Within DFT-HSE06, orthorhombic DyO(NO3) (space group Aem2, no. 39) is found to have a mean atomic volume of 14 Å^3/atom.